First-principles data

formula & space group & case & theory & EA [eV] \\
\hline
InGaAlSb3 & P3m1 & (11-20) surface, 8.9 Å film & PW91 & 4.0 \\